Simulation summary

DFT (r2SCAN) predicts that an O atom (bonded to 1 In, 1 Ga and 1 Zn; 2.76 Å from the defect) at an O vacancy holding two H (charge 0; as two H on metals; the missing O was bonded to 1 In, 1 Ga and 2 Zn; nearest metals Ga at 1.9 Å, Zn at 2.2 Å, In at 2.4 Å, Zn at 2.5 Å and Ga at 3.5 Å) in a-InGaZnO4 cooled at a rate of 3 × 10¹² K/s (remark: not checked against measurements; a learned potential made the glass; with the core hole its sign may differ) has an initial-state O 1s binding-energy shift (relative to its element's mean in the defect-free film) of -0.41 eV and an initial-state O 1s binding-energy shift (relative to the same atom without the defect) of -0.12 eV.